First-principles data

Task: estimate the r2SCAN with spin-orbit coupling result for Ca2Au3Sb (space group Pmm2).
Answer: mean spin-splitting energy ⟨ΔE⟩ at E$_{F}$ (r²SCAN) 79 meV

Q: What does r2SCAN+rVV10, for the best-conducting or the mean polarisation give for orthorhombic Bi$_{2}$SbZr$_{3}$ (space group Cmcm, No. 63)?
A: The lowest plasmon resonance energy (max-conductivity or avg. polarization) is 16.89 eV.

Task: estimate the r2SCAN meta-GGA result for trigonal Be$_{2}$PtSe$_{3}$ (space group P$\bar{3}$m1, No. 164) (remark: the magnetic order is undecided).
Answer: net spin moment 0.1 μB per atom

Task: estimate the anisotropic Eliashberg theory in PBEsol result for rock salt indium arsenide (space group Fm$\bar{3}$m, No. 225).
Answer: T$_{c}$ (aniso. Eliashberg) 7.0 K